First-principles data

* Ge2HfSi3N8 (Pm): DFT (PBE) (remark: doubtful: it includes the strain energy of another functional's geometry) excess enthalpy over a mechanical mixture of Pm GeSi2N4 and Pm GeHf2N4 76.13 meV per atom